Relaxed structures from a DFT study of Cl substituting for Al at the coincidence interface of IrAl(110) with O-terminated α-quartz SiO2(0001)

They can include metastable forms and reference structures, such as a clean host or a free molecule. Learned potentials proposed many of the starting structures, and made any amorphous part.

A periodic cell (Al62ClIr63O72Si30), relaxed in r2SCAN with the first 38 atoms held:
228
Lattice="0 8.4671 0 -14.9678 0 0 -0.5509 -0.9643 24.3807" pbc="T T T"
Al -13.237 5.798 0.03
Ir -11.654 3.869 0.143
Al -4.306 5.952 0.079
Ir -8.662 8.091 0.149
Ir -5.742 3.913 0.219
Ir -14.893 3.962 0.206
Ir -8.649 4.043 0.19
Ir -2.746 4.045 0.237
Ir -14.695 8.234 0.212
Ir -11.917 8.236 0.198
Ir -2.844 8.154 0.217
Ir -5.69 8.269 0.213
Si -12.215 1.579 21.498
Si -9.733 5.807 21.552
Si -14.733 5.739 21.717
Si -7.29 1.727 21.75
Si -2.18 1.705 21.793
Si -4.706 5.992 21.775
O -13.592 0.952 21.983
O -0.994 4.904 22.312
O -10.976 5.304 22.412
O -5.91 1.82 22.624
O -8.476 5.984 22.592
O -3.346 6.146 22.655
O -8.473 1.477 22.832
O -11.264 1.665 22.831
O -3.3 1.253 22.92
O -0.937 1.65 22.893
O -5.817 5.534 22.92
O -13.713 5.913 22.992
Al -14.182 0.908 23.604
Al -2.096 5.154 23.636
Al -4.886 0.878 23.799
Al -7.585 5.045 23.811
Al -10.874 5.057 24.145
Al -10.785 0.637 24.218
Al -1.925 0.715 24.338
Al -7.863 0.76 24.372
Ir -8.772 1.661 2.145
Al -13.238 3.761 2.09
Al -10.239 3.787 2.132
Al -10.266 8.013 2.071
Al -1.265 8.016 2.148
Ir -14.767 1.709 2.203
Ir -11.744 1.669 2.178
Ir -5.769 1.685 2.209
Ir -2.776 1.673 2.193
Al -7.257 3.798 2.169
Al -4.26 3.774 2.193
Al -1.294 3.809 2.227
Ir -14.742 5.903 2.187
Ir -11.762 5.901 2.151
Ir -8.776 5.914 2.171
Ir -5.773 5.911 2.193
Ir -2.762 5.934 2.237
Al -13.279 8.039 2.213
Al -7.252 8.006 2.162
Al -4.269 8.038 2.224
Al -10.28 1.677 4.221
Al -7.261 1.674 4.239
Al -13.267 5.91 4.238
Al -10.253 5.911 4.222
Al -7.28 5.915 4.232
Al -13.253 1.684 4.251
Al -4.26 1.678 4.273
Al -1.28 1.68 4.264
Ir -14.743 3.789 4.31
Ir -11.762 3.799 4.265
Ir -8.763 3.775 4.264
Ir -5.768 3.793 4.294
Ir -2.774 3.795 4.312
Al -4.266 5.917 4.261
Al -1.263 5.921 4.28
Ir -14.759 8.035 4.311
Ir -11.758 8.011 4.27
Ir -8.772 8.034 4.26
Ir -5.768 8.021 4.298
Ir -2.761 8.027 4.327
Ir -11.755 1.675 6.346
Ir -8.767 1.677 6.335
Ir -11.755 5.903 6.34
Ir -8.753 5.898 6.327
Ir -14.756 1.664 6.401
Ir -5.761 1.658 6.359
Ir -2.765 1.676 6.393
Al -13.268 3.788 6.423
Al -10.261 3.789 6.379
Al -7.242 3.787 6.395
Al -4.282 3.786 6.411
Al -1.253 3.783 6.443
Ir -14.752 5.911 6.388
Ir -5.777 5.908 6.351
Ir -2.763 5.895 6.379
Al -13.259 8.024 6.429
Al -10.261 8.027 6.357
Al -7.27 8.022 6.393
Al -4.243 8.023 6.437
Al -1.29 8.028 6.497
Al -7.265 1.689 8.441
Ir -11.72 3.798 8.434
Ir -8.747 3.801 8.417
Ir -2.788 3.82 8.439
Al -10.22 5.919 8.421
Ir -11.732 8.016 8.442
Ir -8.776 8.034 8.409
Al -13.226 1.701 8.497
Al -10.268 1.669 8.491
Al -4.253 1.669 8.525
Ir -14.759 3.804 8.506
Ir -5.741 3.787 8.465
Al -13.258 5.891 8.502
Al -7.258 5.893 8.514
Al -4.309 5.924 8.459
Ir -14.686 8.028 8.535
Ir -5.802 8.014 8.452
Ir -2.807 8.013 8.531
Al -1.279 1.649 8.607
Al -1.271 5.954 8.575
Ir -11.692 5.87 10.449
Ir -5.802 1.617 10.479
Ir -8.76 1.692 10.479
Ir -14.633 1.784 10.524
Ir -14.702 5.728 10.523
Ir -8.752 5.94 10.515
Ir -5.79 5.855 10.547
Ir -2.916 6.003 10.514
Al -7.319 -0.413 10.598
Ir -2.926 1.438 10.612
Ir -11.689 1.728 10.555
Al -10.208 3.846 10.613
Ir -13.148 -0.371 10.769
Ir -4.118 3.745 10.885
Ir -1.467 3.704 10.895
Al -10.301 7.92 11.14
Al -7.185 3.622 11.182
Al -13.15 3.741 11.187
Al -4.477 7.874 11.335
Al -7.281 5.899 12.527
Cl -14.469 7.182 12.453
Al -9.982 1.727 12.566
Al -4.625 1.769 12.615
Al -12.478 5.94 12.705
Al -2.22 5.254 12.798
O -10.289 0.01 13.011
Al -1.151 2.399 13.049
O -12.947 4.241 13.035
O -7.508 4.175 13.032
O -4.869 -0.01 13.117
O -1.479 0.714 13.408
O -6.93 6.911 13.839
O -9.508 2.65 13.926
O -2.252 3.786 13.872
O -2.156 6.625 13.86
O -14.682 2.574 13.998
O -11.856 6.658 14.111
O -4.513 2.488 14.154
Si -10.979 -0.52 14.425
Si -5.869 -0.49 14.364
Si -13.669 3.696 14.437
Si -8.419 3.739 14.358
Si -1.551 -0.483 14.501
O -6.675 0.796 14.91
Si -3.518 3.481 14.891
O -9.151 5.075 14.896
O -11.86 0.698 15.004
O -14.417 5.004 15.017
O -4.275 4.86 15.225
O -15.17 7.487 15.356
O -12.561 3.166 15.494
O -7.402 3.224 15.503
O -9.811 7.557 15.471
O -5.002 7.364 15.572
O -2.452 0.209 15.67
Si -6.914 1.818 16.136
Si -9.46 6.109 16.109
Si -14.638 6.159 16.128
Si -12.047 1.792 16.185
O -2.825 2.841 16.185
Si -4.539 6.021 16.318
Si -2.27 1.415 16.708
O -10.618 2.023 16.901
O -13.232 6.406 16.889
O -5.546 2.022 16.98
O -10.702 5.577 16.994
O -8.146 6.295 17.015
O -8.068 1.265 17.118
O -0.74 1.662 17.125
O -3.205 6.317 17.144
O -0.716 5.588 17.243
O -13.113 1.258 17.282
O -5.654 5.541 17.375
Si -12.065 5.802 17.838
Si -9.477 1.431 17.883
O -3.202 1.048 17.97
Si -14.474 1.439 18.133
Si -7.091 5.701 18.068
Si -2.054 5.783 18.121
Si -4.713 1.518 18.271
O -9.88 -0.016 18.469
O -12.468 4.378 18.495
O -7.542 4.238 18.567
O -2.543 4.411 18.848
O -5.46 0.235 18.87
O -14.794 0.119 19.015
O -11.836 6.844 19.049
O -9.326 2.437 19.139
O -14.357 2.702 19.133
O -4.597 2.725 19.338
O -1.836 6.888 19.271
O -7.017 6.67 19.369
Si -10.814 -0.552 19.679
Si -8.458 3.638 19.749
Si -13.306 3.775 19.743
Si -3.54 3.776 19.948
Si -6.242 -0.55 20.021
Si -0.907 -0.51 20.032
O -11.597 0.689 20.31
O -9.41 4.77 20.353
O -14.109 4.982 20.444
O -4.474 4.903 20.632
O -7.255 0.464 20.744
O -1.893 0.614 20.665
O -12.379 3.06 20.85
O -7.494 3.097 20.935
O -9.945 7.245 20.852
O -2.637 3.062 21.094
O -5.168 7.387 21.124
O -15.142 7.222 21.253

A periodic cell (Al62ClIr63O72Si30), relaxed in r2SCAN with the first 38 atoms held:
228
Lattice="0 8.4671 0 -14.9678 0 0 -0.5509 -0.9643 24.3807" pbc="T T T"
Al -13.237 5.798 0.03
Ir -11.654 3.869 0.143
Al -4.306 5.952 0.079
Ir -8.662 8.091 0.149
Ir -5.742 3.913 0.219
Ir -14.893 3.962 0.206
Ir -8.649 4.043 0.19
Ir -2.746 4.045 0.237
Ir -14.695 8.234 0.212
Ir -11.917 8.236 0.198
Ir -2.844 8.154 0.217
Ir -5.69 8.269 0.213
Si -12.215 1.579 21.498
Si -9.733 5.807 21.552
Si -14.733 5.739 21.717
Si -7.29 1.727 21.75
Si -2.18 1.705 21.793
Si -4.706 5.992 21.775
O -13.592 0.952 21.983
O -0.994 4.904 22.312
O -10.976 5.304 22.412
O -5.91 1.82 22.624
O -8.476 5.984 22.592
O -3.346 6.146 22.655
O -8.473 1.477 22.832
O -11.264 1.665 22.831
O -3.3 1.253 22.92
O -0.937 1.65 22.893
O -5.817 5.534 22.92
O -13.713 5.913 22.992
Al -14.182 0.908 23.604
Al -2.096 5.154 23.636
Al -4.886 0.878 23.799
Al -7.585 5.045 23.811
Al -10.874 5.057 24.145
Al -10.785 0.637 24.218
Al -1.925 0.715 24.338
Al -7.863 0.76 24.372
Ir -8.781 1.663 2.146
Al -13.24 3.763 2.092
Al -10.244 3.79 2.137
Al -10.27 8.013 2.073
Al -1.268 8.017 2.145
Ir -14.77 1.711 2.199
Ir -11.749 1.67 2.182
Ir -5.779 1.687 2.206
Ir -2.784 1.677 2.185
Al -7.267 3.8 2.17
Al -4.267 3.779 2.191
Al -1.297 3.812 2.227
Ir -14.745 5.903 2.189
Ir -11.766 5.899 2.158
Ir -8.786 5.914 2.179
Ir -5.784 5.912 2.19
Ir -2.766 5.935 2.235
Al -13.279 8.037 2.213
Al -7.264 8.007 2.163
Al -4.277 8.039 2.219
Al -13.259 1.687 4.244
Al -10.288 1.677 4.223
Al -7.276 1.676 4.235
Al -1.292 1.685 4.248
Al -13.273 5.911 4.244
Al -10.268 5.913 4.239
Al -7.293 5.918 4.236
Al -4.276 1.682 4.261
Ir -14.751 3.79 4.313
Ir -11.771 3.8 4.279
Ir -8.775 3.776 4.274
Ir -5.783 3.797 4.291
Ir -2.786 3.799 4.307
Al -4.281 5.921 4.252
Al -1.267 5.923 4.281
Ir -14.764 8.038 4.305
Ir -11.767 8.011 4.278
Ir -8.787 8.035 4.268
Ir -5.783 8.024 4.292
Ir -2.772 8.032 4.312
Ir -11.773 1.67 6.344
Ir -8.783 1.673 6.337
Ir -8.765 5.903 6.339
Ir -14.766 1.665 6.38
Ir -5.779 1.661 6.353
Ir -2.783 1.679 6.366
Al -13.278 3.801 6.439
Al -10.278 3.794 6.399
Al -7.261 3.791 6.399
Al -4.305 3.793 6.395
Al -1.268 3.796 6.439
Ir -14.753 5.92 6.397
Ir -11.784 5.911 6.368
Ir -5.788 5.915 6.353
Ir -2.785 5.905 6.362
Al -13.268 8.023 6.445
Al -10.295 8.023 6.389
Al -7.284 8.023 6.393
Al -4.265 8.026 6.417
Al -1.296 8.029 6.459
Al -7.272 1.694 8.449
Ir -11.731 3.795 8.449
Ir -8.752 3.788 8.434
Ir -2.838 3.818 8.42
Al -10.233 5.921 8.403
Ir -8.784 8.032 8.422
Ir -5.806 8.021 8.449
Al -13.272 1.733 8.465
Al -10.258 1.68 8.475
Al -4.272 1.671 8.509
Al -1.343 1.691 8.542
Ir -14.797 3.809 8.508
Ir -5.759 3.795 8.456
Al -7.268 5.89 8.523
Al -4.302 5.936 8.476
Al -1.319 5.943 8.516
Ir -14.751 8.048 8.519
Ir -2.807 8.034 8.488
Ir -11.766 8.055 8.488
Al -13.301 5.884 8.605
Ir -11.8 1.665 10.446
Ir -11.59 5.882 10.45
Ir -5.779 1.628 10.472
Ir -14.772 1.662 10.453
Ir -8.764 1.673 10.504
Ir -8.768 5.92 10.525
Ir -5.774 5.861 10.545
Ir -2.893 1.44 10.637
Al -10.27 3.755 10.638
Ir -14.978 5.87 10.587
Ir -2.869 6.065 10.56
Al -7.32 8.044 10.592
Ir -1.481 3.732 10.846
Ir -4.153 3.776 10.894
Ir -13.323 7.807 10.957
Al -7.21 3.636 11.14
Al -10.317 7.982 11.069
Al -1.154 -0.384 11.327
Al -4.51 7.89 11.346
Cl -13.088 1.163 12.365
Al -7.245 5.899 12.525
Al -4.587 1.8 12.607
Al -12.669 5.818 12.632
Al -9.467 1.502 12.722
Al -2.078 5.209 12.783
Al -1.14 2.3 12.92
O -10.292 -0.035 13.012
O -7.472 4.176 13.029
O -4.854 0.006 13.115
O -1.1 0.33 13.09
O -13.141 4.272 13.199
O -2.28 3.716 13.789
O -6.894 6.906 13.849
O -2.023 6.52 13.928
O -12.01 6.671 13.979
O -14.879 2.506 14.117
O -9.282 2.505 14.069
O -4.523 2.471 14.179
Si -5.841 -0.48 14.367
Si -8.296 3.722 14.401
Si -11.059 7.866 14.391
Si -13.818 3.639 14.511
Si -1.34 7.871 14.462
O -6.676 0.791 14.911
Si -3.513 3.496 14.857
O -9.129 4.998 14.911
O -11.867 0.615 15.065
O -4.265 4.883 15.182
O -14.619 4.834 15.263
O -2.228 0.426 15.363
O -15.035 7.431 15.393
O -9.884 7.436 15.42
O -12.684 3.052 15.533
O -7.234 3.283 15.535
O -4.934 7.4 15.564
Si -6.868 1.827 16.142
Si -9.43 6.05 16.108
Si -12.075 1.728 16.217
O -2.799 2.909 16.175
Si -14.578 6.103 16.234
Si -4.482 6.037 16.293
Si -2.179 1.477 16.594
O -13.104 6.33 16.848
O -10.639 2.019 16.906
O -5.504 1.972 16.987
O -8.079 6.298 16.954
O -8.071 1.308 17.084
O -0.685 1.712 17.113
O -10.598 5.492 17.072
O -3.101 6.31 17.06
O -13.085 1.166 17.359
O -5.581 5.583 17.383
O -0.604 5.748 17.471
O -3.146 0.944 17.773
Si -9.474 1.454 17.87
Si -11.986 5.752 17.864
Si -7.042 5.724 18.042
Si -14.463 1.414 18.156
Si -4.609 1.459 18.224
Si -2.045 5.828 18.171
O -9.849 0.006 18.48
O -12.44 4.35 18.527
O -7.495 4.27 18.572
O -5.343 0.198 18.881
O -2.529 4.437 18.856
O -14.864 0.087 18.992
O -11.79 6.83 19.047
O -9.303 2.473 19.112
O -14.337 2.667 19.17
O -4.459 2.661 19.293
O -7.003 6.711 19.33
O -1.98 6.92 19.351
Si -10.792 -0.542 19.68
Si -8.431 3.662 19.74
Si -13.299 3.763 19.763
Si -6.208 -0.536 20.006
Si -0.957 -0.517 20.041
Si -3.509 3.777 19.955
O -11.596 0.691 20.306
O -9.393 4.786 20.344
O -14.107 4.977 20.448
O -4.482 4.88 20.636
O -7.222 0.492 20.708
O -1.913 0.636 20.654
O -12.371 3.069 20.879
O -7.491 3.103 20.938
O -9.936 7.256 20.865
O -2.615 3.083 21.118
O -5.173 7.383 21.133
O -15.16 7.217 21.244

A periodic cell (Al63Ir63O72Si30), relaxed in r2SCAN with the first 38 atoms held:
228
Lattice="0 8.4671 0 -14.9678 0 0 -0.5509 -0.9643 24.3807" pbc="T T T"
Al -13.237 5.798 0.03
Ir -11.654 3.869 0.143
Al -4.306 5.952 0.079
Ir -8.662 8.091 0.149
Ir -5.742 3.913 0.219
Ir -14.893 3.962 0.206
Ir -8.649 4.043 0.19
Ir -2.746 4.045 0.237
Ir -14.695 8.234 0.212
Ir -11.917 8.236 0.198
Ir -2.844 8.154 0.217
Ir -5.69 8.269 0.213
Si -12.215 1.579 21.498
Si -9.733 5.807 21.552
Si -14.733 5.739 21.717
Si -7.29 1.727 21.75
Si -2.18 1.705 21.793
Si -4.706 5.992 21.775
O -13.592 0.952 21.983
O -0.994 4.904 22.312
O -10.976 5.304 22.412
O -5.91 1.82 22.624
O -8.476 5.984 22.592
O -3.346 6.146 22.655
O -8.473 1.477 22.832
O -11.264 1.665 22.831
O -3.3 1.253 22.92
O -0.937 1.65 22.893
O -5.817 5.534 22.92
O -13.713 5.913 22.992
Al -14.182 0.908 23.604
Al -2.096 5.154 23.636
Al -4.886 0.878 23.799
Al -7.585 5.045 23.811
Al -10.874 5.057 24.145
Al -10.785 0.637 24.218
Al -1.925 0.715 24.338
Al -7.863 0.76 24.372
Ir -8.784 1.669 2.148
Al -13.241 3.77 2.093
Al -10.246 3.796 2.138
Al -10.272 8.02 2.075
Al -1.268 8.025 2.147
Ir -14.77 1.719 2.199
Ir -11.75 1.676 2.182
Ir -5.783 1.693 2.206
Ir -2.784 1.683 2.184
Al -7.269 3.808 2.171
Al -4.268 3.786 2.192
Al -1.297 3.82 2.227
Ir -14.746 5.91 2.185
Ir -11.767 5.905 2.157
Ir -8.788 5.921 2.179
Ir -5.787 5.919 2.19
Ir -2.769 5.942 2.234
Al -13.28 8.046 2.215
Al -7.266 8.014 2.166
Al -4.278 8.047 2.22
Al -10.295 1.69 4.234
Al -7.283 1.688 4.24
Al -13.275 5.924 4.242
Al -10.27 5.925 4.239
Al -7.296 5.93 4.239
Al -13.259 1.699 4.252
Al -4.281 1.693 4.255
Al -1.286 1.696 4.253
Ir -14.75 3.804 4.31
Ir -11.773 3.811 4.279
Ir -8.78 3.789 4.275
Ir -5.788 3.809 4.291
Ir -2.788 3.812 4.305
Al -4.284 5.933 4.254
Al -1.27 5.936 4.277
Ir -11.769 8.024 4.281
Ir -8.792 8.047 4.272
Ir -5.787 8.035 4.294
Ir -2.774 8.043 4.312
Ir -14.764 8.051 4.304
Ir -8.791 1.694 6.347
Ir -8.773 5.921 6.339
Ir -14.759 1.685 6.387
Ir -11.777 1.693 6.361
Ir -5.783 1.678 6.351
Ir -2.794 1.694 6.353
Al -13.28 3.813 6.447
Al -10.287 3.81 6.409
Al -7.268 3.81 6.402
Al -4.309 3.812 6.392
Al -1.267 3.813 6.432
Ir -14.757 5.938 6.386
Ir -11.785 5.925 6.364
Ir -5.793 5.933 6.357
Ir -2.786 5.922 6.367
Al -10.302 8.045 6.398
Al -7.292 8.042 6.399
Al -4.269 8.042 6.418
Al -13.271 8.048 6.452
Al -1.292 8.048 6.462
Al -7.275 1.716 8.44
Ir -8.76 3.826 8.437
Ir -2.837 3.823 8.415
Al -10.246 5.953 8.417
Ir -8.789 8.058 8.425
Al -10.285 1.698 8.507
Al -4.281 1.691 8.508
Al -1.351 1.692 8.486
Ir -14.811 3.818 8.504
Ir -11.738 3.82 8.469
Ir -5.761 3.814 8.454
Al -7.271 5.916 8.525
Al -4.298 5.949 8.481
Al -1.316 5.963 8.524
Ir -5.808 8.042 8.453
Ir -14.744 8.073 8.522
Ir -11.777 8.084 8.492
Ir -2.815 8.062 8.487
Al -13.246 1.749 8.556
Al -13.315 5.905 8.569
Ir -11.661 5.941 10.426
Ir -14.85 1.739 10.486
Ir -8.758 1.717 10.482
Ir -5.791 1.674 10.474
Ir -5.779 5.893 10.545
Ir -8.778 5.968 10.523
Al -7.323 -0.381 10.601
Ir -2.859 1.504 10.628
Ir -11.707 1.714 10.636
Al -10.269 3.851 10.636
Ir -14.908 5.934 10.552
Ir -2.867 6.141 10.559
Ir -1.481 3.821 10.817
Ir -4.139 3.838 10.911
Ir -13.319 7.97 11.005
Al -7.22 3.664 11.147
Al -10.372 7.975 11.133
Al -4.514 7.945 11.299
Al -1.065 -0.347 11.351
Al -13.368 1.542 12.432
Al -7.278 5.92 12.519
Al -9.998 1.724 12.581
Al -4.556 1.822 12.584
Al -12.719 6.073 12.622
Al -1.101 2.261 12.784
Al -2.117 5.139 12.771
O -10.205 -0.02 13.02
O -7.496 4.189 13.01
O -4.839 0.019 13.081
O -1.12 0.33 13.173
O -13.084 4.477 13.192
O -14.405 2.364 13.748
O -2.093 3.596 13.825
O -6.872 6.899 13.842
O -9.466 2.629 13.934
O -2.054 6.456 13.908
O -11.966 6.732 14.03
O -4.419 2.437 14.174
Si -5.804 -0.494 14.336
Si -8.385 3.731 14.34
Si -10.992 -0.544 14.379
Si -13.66 3.704 14.447
Si -1.371 7.789 14.476
O -11.854 0.74 14.911
O -6.617 0.767 14.924
Si -3.39 3.424 14.863
O -9.119 5.066 14.883
O -4.114 4.83 15.173
O -14.689 4.643 15.258
O -15.028 7.289 15.331
O -2.226 0.29 15.456
O -12.567 3.131 15.5
O -7.35 3.216 15.475
O -4.873 7.343 15.494
O -9.894 7.51 15.492
Si -6.867 1.815 16.121
Si -9.419 6.086 16.104
Si -12.008 1.767 16.168
O -2.723 2.834 16.197
Si -14.604 5.969 16.195
Si -4.444 5.993 16.253
Si -2.17 1.385 16.64
O -13.122 6.192 16.784
O -10.573 1.988 16.857
O -5.498 2.025 16.962
O -8.073 6.317 16.956
O -8.021 1.267 17.109
O -0.653 1.609 17.102
O -10.582 5.493 17.057
O -3.114 6.309 17.093
O -13.047 1.196 17.277
O -5.589 5.531 17.295
O -0.624 5.655 17.434
O -3.166 0.931 17.819
Si -11.976 5.736 17.836
Si -9.432 1.437 17.868
Si -7.021 5.714 18.013
Si -14.404 1.401 18.137
Si -4.634 1.488 18.215
Si -2.039 5.82 18.177
O -9.838 0.004 18.485
O -12.382 4.349 18.554
O -7.489 4.269 18.553
O -5.392 0.241 18.867
O -2.52 4.45 18.89
O -14.761 0.093 19.02
O -11.826 6.876 18.969
O -9.3 2.481 19.091
O -14.299 2.683 19.111
O -4.472 2.686 19.281
O -6.952 6.691 19.306
O -1.903 6.952 19.306
Si -10.812 -0.54 19.659
Si -8.423 3.664 19.727
Si -13.284 3.771 19.763
Si -6.207 -0.535 20.002
Si -0.9 -0.494 20.038
Si -3.517 3.781 19.965
O -11.607 0.699 20.291
O -9.38 4.785 20.345
O -14.113 4.978 20.437
O -1.867 0.659 20.636
O -4.494 4.881 20.637
O -7.231 0.469 20.727
O -9.973 7.239 20.842
O -12.379 3.071 20.89
O -7.481 3.091 20.917
O -2.631 3.079 21.125
O -5.154 7.386 21.116
O -15.148 7.221 21.253

A periodic cell (Al62ClIr63O72Si30), relaxed in r2SCAN with the first 38 atoms held:
228
Lattice="0 8.4671 0 -14.9678 0 0 -0.5509 -0.9643 24.3807" pbc="T T T"
Al -13.237 5.798 0.03
Ir -11.654 3.869 0.143
Al -4.306 5.952 0.079
Ir -8.662 8.091 0.149
Ir -5.742 3.913 0.219
Ir -14.893 3.962 0.206
Ir -8.649 4.043 0.19
Ir -2.746 4.045 0.237
Ir -14.695 8.234 0.212
Ir -11.917 8.236 0.198
Ir -2.844 8.154 0.217
Ir -5.69 8.269 0.213
Si -12.215 1.579 21.498
Si -9.733 5.807 21.552
Si -14.733 5.739 21.717
Si -7.29 1.727 21.75
Si -2.18 1.705 21.793
Si -4.706 5.992 21.775
O -13.592 0.952 21.983
O -0.994 4.904 22.312
O -10.976 5.304 22.412
O -5.91 1.82 22.624
O -8.476 5.984 22.592
O -3.346 6.146 22.655
O -8.473 1.477 22.832
O -11.264 1.665 22.831
O -3.3 1.253 22.92
O -0.937 1.65 22.893
O -5.817 5.534 22.92
O -13.713 5.913 22.992
Al -14.182 0.908 23.604
Al -2.096 5.154 23.636
Al -4.886 0.878 23.799
Al -7.585 5.045 23.811
Al -10.874 5.057 24.145
Al -10.785 0.637 24.218
Al -1.925 0.715 24.338
Al -7.863 0.76 24.372
Al -13.233 3.767 2.094
Al -10.236 3.793 2.141
Al -10.266 8.016 2.078
Al -1.264 8.023 2.146
Ir -14.762 1.716 2.198
Ir -11.738 1.674 2.187
Ir -8.775 1.663 2.16
Ir -5.782 1.69 2.213
Ir -2.784 1.681 2.186
Al -7.265 3.804 2.176
Al -4.271 3.783 2.195
Al -1.294 3.817 2.226
Ir -14.738 5.908 2.187
Ir -11.758 5.901 2.161
Ir -8.78 5.918 2.188
Ir -5.784 5.917 2.196
Ir -2.765 5.94 2.234
Al -13.271 8.044 2.214
Al -7.263 8.011 2.17
Al -4.279 8.045 2.222
Al -10.278 1.682 4.242
Al -1.283 1.693 4.244
Al -13.26 5.919 4.244
Al -10.255 5.919 4.247
Al -13.245 1.693 4.253
Al -7.274 1.684 4.258
Al -4.28 1.691 4.267
Ir -14.737 3.798 4.306
Ir -11.757 3.804 4.287
Ir -8.769 3.783 4.294
Ir -5.785 3.803 4.306
Ir -2.782 3.808 4.303
Al -7.289 5.922 4.254
Al -4.281 5.928 4.256
Al -1.257 5.932 4.274
Ir -14.752 8.048 4.302
Ir -11.755 8.018 4.286
Ir -8.78 8.038 4.29
Ir -5.783 8.031 4.304
Ir -2.768 8.04 4.309
Ir -14.753 1.681 6.38
Ir -11.754 1.672 6.367
Ir -8.782 1.679 6.379
Ir -5.778 1.675 6.373
Ir -2.778 1.693 6.356
Al -13.251 3.809 6.438
Al -10.262 3.798 6.429
Al -4.295 3.804 6.403
Al -1.259 3.808 6.414
Ir -14.736 5.928 6.384
Ir -11.759 5.922 6.371
Ir -8.761 5.91 6.371
Ir -5.783 5.922 6.367
Ir -2.769 5.917 6.356
Al -10.286 8.034 6.421
Al -7.283 8.036 6.424
Al -4.26 8.039 6.417
Al -1.281 8.04 6.444
Al -7.267 3.796 6.452
Al -13.246 8.035 6.451
Ir -11.743 3.793 8.449
Ir -2.794 3.835 8.418
Al -10.246 5.914 8.448
Al -13.262 1.715 8.476
Al -7.292 1.706 8.501
Al -4.247 1.683 8.511
Al -1.324 1.7 8.505
Ir -14.776 3.84 8.487
Ir -8.755 3.812 8.498
Ir -5.727 3.806 8.482
Al -7.256 5.901 8.542
Al -4.259 5.951 8.465
Al -1.28 5.956 8.519
Ir -11.762 8.046 8.549
Ir -8.792 8.025 8.467
Ir -5.792 8.036 8.451
Ir -14.727 8.054 8.506
Ir -2.782 8.052 8.467
Al -10.256 1.703 8.557
Al -13.245 5.916 8.572
Ir -14.811 1.709 10.434
Ir -5.749 1.643 10.481
Ir -8.749 1.67 10.518
Ir -11.833 1.881 10.502
Ir -11.596 5.781 10.517
Ir -8.781 5.903 10.548
Ir -5.707 5.9 10.513
Ir -2.833 1.479 10.635
Ir -14.801 5.915 10.558
Ir -2.792 6.112 10.555
Al -7.269 8.036 10.596
Ir -4.08 3.803 10.904
Ir -1.427 3.775 10.873
Ir -13.287 8.005 10.919
Al -7.1 3.693 11.051
Al -13.404 3.832 11.107
Al -4.453 7.923 11.343
Al -10.28 7.985 11.272
Al -1.078 -0.377 11.353
Al -10.193 3.707 11.436
Al -7.111 5.903 12.503
Cl -12.646 1.045 12.559
Al -4.605 1.804 12.618
Al -12.733 6.043 12.645
Al -2.139 5.188 12.802
Al -1.147 2.259 12.895
O -7.343 4.186 12.931
O -10.154 -0.28 13.001
O -13.199 4.285 12.963
O -4.765 -0.004 13.122
O -1.074 0.309 13.11
O -9.696 3.184 13.076
O -2.291 3.681 13.798
O -2.008 6.497 13.943
O -6.707 6.782 13.881
O -14.847 2.522 14.046
Si -8.534 3.764 14.028
O -12.034 6.657 14.073
O -4.562 2.474 14.189
Si -5.734 -0.533 14.374
Si -13.768 3.631 14.398
Si -10.96 7.841 14.355
Si -1.337 7.853 14.478
O -9.119 5.055 14.799
O -6.645 0.672 14.896
Si -3.535 3.484 14.86
O -11.771 0.575 15.093
O -14.462 4.904 15.106
O -7.762 2.933 15.178
O -4.265 4.883 15.175
O -12.576 3.059 15.336
O -2.229 0.425 15.35
O -15.032 7.43 15.415
O -9.866 7.428 15.486
O -4.816 7.415 15.592
Si -7.046 1.751 16.011
Si -12.052 1.743 16.143
Si -9.399 6.016 16.072
O -2.824 2.91 16.183
Si -14.511 6.089 16.193
Si -4.43 6.029 16.305
Si -2.275 1.447 16.603
O -13.062 6.321 16.849
O -10.67 2.071 16.92
O -5.72 2.119 16.9
O -8.037 6.229 16.912
O -3.031 6.259 17.046
O -8.138 1.203 17.057
O -10.553 5.428 17.055
O -13.17 1.286 17.231
O -0.82 1.646 17.229
O -5.534 5.591 17.397
O -0.548 5.615 17.383
O -3.373 0.921 17.654
Si -11.935 5.723 17.846
Si -9.511 1.447 17.859
Si -7.013 5.714 18.032
Si -14.482 1.447 18.148
Si -4.788 1.562 18.113
Si -1.956 5.797 18.142
O -9.895 0.01 18.479
O -12.421 4.332 18.513
O -7.465 4.264 18.573
O -5.513 0.34 18.857
O -2.462 4.459 18.901
O -14.736 0.119 19.042
O -11.764 6.787 19.047
O -9.284 2.47 19.093
O -14.354 2.71 19.145
O -4.489 2.763 19.157
O -1.845 6.958 19.248
O -7.002 6.715 19.307
Si -10.805 -0.556 19.685
Si -8.42 3.659 19.726
Si -13.294 3.774 19.752
Si -3.517 3.79 19.922
Si -6.235 -0.519 19.994
Si -0.884 -0.489 20.034
O -11.617 0.673 20.311
O -9.378 4.781 20.349
O -14.094 4.991 20.445
O -1.872 0.643 20.645
O -4.479 4.88 20.638
O -7.257 0.445 20.772
O -12.376 3.064 20.869
O -7.477 3.09 20.921
O -9.938 7.257 20.871
O -2.669 3.05 21.094
O -5.153 7.376 21.079
O -15.157 7.22 21.262
